First-principles data

BaZnPt2O6 (#38)
functional: DFT (PBEsol)
remark: doubtful
static εr: 15

Al5P2As3 (I-4m2), +1% biaxial strain in the (110) plane
functional: DFT (PBEsol)
static εr: 11

CaMg3As2N6 (#1)
functional: DFT (PBEsol)
static εr: 10

K2NaLiSSe (Pmm2), -1% biaxial strain in the (100) plane
functional: r2SCAN meta-GGA
static εr: 9

Ag4TiTe4 (#121)
functional: r2SCAN meta-GGA
static εr: 11

MgZn5Se6 (P3m1)
functional: DFT (PBEsol)
static εr: 10

magnesium gallium oxide (#63), constrained to the MgAl2O4 lattice
functional: r2SCAN meta-GGA
static εr: 17
lab value: unstrained MgGa2O4 (spinel, Fd-3m): static permittivity 9.3 (maximum value among ceramics)

FrAu2CuSe2 (#12), constrained to the FrAu2CuS2 lattice
functional: r2SCAN meta-GGA
static εr: 7

PoAlGaO4 (I-4m2)
functional: r2SCAN+D4
static εr: 8

Y2In2GaN5 (#166), constrained to the Sc2In2GaN5 lattice
functional: r2SCAN meta-GGA
static εr: 26

Rb2MgCdF6 (#225)
functional: DFT (PBEsol)
static εr: 8

w-boron nitride, shear strain of +3.38% between the [1-100] and [11-20] directions
functional: DFT-LDA
static εr: 7
lab value: unstrained BN (phase not stated): static permittivity 7.1

orthorhombic perovskite strontium zirconium oxide (#62), (001) biaxial strain, ε = +2%
functional: r2SCAN meta-GGA
static εr: 43
lab value: unstrained SrZrO3 (Pnma): static permittivity 38 (ceramic, 293 K)

NaLiIn2Te4 (#82), shear strain of +3% between the [001] and [100] directions
functional: DFT (PBEsol)
static εr: 10

Mg5SSe4 (#139)
functional: DFT (PBEsol)
static εr: 18

Mg2Zn2STe3 (#25)
functional: r2SCAN meta-GGA
static εr: 9

CdInGaSe2Te2 (#5), external pressure of 3 GPa
functional: r2SCAN meta-GGA
static εr: 11

Mg2Ga3AlO8 (#160)
functional: DFT (PBEsol)
static εr: 10

Ga3AlPAs3 (#25), (001) biaxial strain, ε = +0.5%
functional: DFT (PBEsol)
remark: doubtful
static εr: 14

Mg3Sb2O8 (#166)
functional: r2SCAN meta-GGA
static εr: 10

CsGeSeS2 (#1)
functional: DFT (PBEsol)
static εr: 10

Ba2ScBiO6 (#225)
functional: DFT (PBEsol)
static εr: 33

Cs3H2F (#71), (001) biaxial strain, ε = +0.75%
functional: DFT (PBEsol)
static εr: 11

BaCu2GeS4 (#152)
functional: r2SCAN meta-GGA
static εr: 10

MgGa2Te3Se (#1)
functional: DFT (PBEsol)
static εr: 12

Ag2TaAsO6 (#2)
functional: DFT (PBEsol)
static εr: 14

Li2Ba2ZrS5 (#12), (001) biaxial strain, ε = -1%
functional: DFT (PBEsol)
remark: doubtful
static εr: 25

LiTiRuSb (#216)
functional: DFT (PBEsol)
static εr: 37

BaBiSbO6 (P312), on the lattice of BaBiAsO6
functional: r2SCAN meta-GGA
static εr: 10

MgCdZnSe3 (#1)
functional: DFT (PBEsol)
static εr: 9

MgSnHg2S4 (#121)
functional: DFT (PBEsol)
static εr: 18

BeAg2TiSe4 (#121)
functional: DFT (PBEsol)
remark: doubtful
static εr: 14